orthorhombic YGaBAs3 [C222_1] | HSE06 | ρ: 4.932 g cm⁻³ | average nearest-neighbor distance ⟨dNN⟩: 2.379 angstrom | a-axis lattice constant: 5.521 angstrom | cell length b: 18.87 angstrom | unit-cell parameter c: 5.095 angstrom | mean bond length at the B site for 4-fold coordination: 2.190 angstrom